First-principles data

* adsorbate-free α-Al₂O₃(0001), ordered monolayer of C6H6O (R-OH → RO* + H*, R = phenyl, H* on a surface anion), grafting density 2.56 molecules/nm², 1 per simulation cell: rev-vdW-DF2 average number of bonds formed with the substrate 1 per molecule, O_ads–Al_surf bond distance 1.78 Å